First-principles data

| compound | symmetry | case | theory | remark | result |
|---|---|---|---|---|---|
| trigonal Sn5Ge7 | P3 | As-for-Ge substitution (As_Ge) (next to 4 Sn), 1 of 21 replaced | DFT (LDA) | doubtful: it includes the strain energy of another functional's geometry | substitutional energy 0.0 eV |
| monoclinic YHf2Zr3N6 | C2/m | - | SevenNet-l3i5 (machine-learned potential) | without LO-TO splitting | highest Γ-point phonon frequency 497 cm^-1 |
| tetragonal PtAg5 | P4/mmm | (110)-oriented surface, 6.0-Å-thick slab | rev-vdW-DF2 | - | workfunction 4.8 eV |
| rhombohedral Hf3Pd4 | R-3 | - | DFT-PBEsol | - | a-axis lattice constant 12.33 Å; lattice constant c 5.511 Å |